La₂IrCu₃Ga₄ in P4̄m2 was studied in r2SCAN, where its 5d-projected electron count per La site in the occupied bands equals 2.2, its La 5d-band center vs. EF (occupied states) equals -2.50 eV, its 4f-projected electron count per La site in the occupied bands equals 0.2, its La 4f-band center vs. EF (occupied states) equals -1.79 eV, its 5d-projected electron count per Ir site in the occupied bands equals 8.1 and its Ir 5d-band center vs. EF (occupied states) equals -2.65 eV.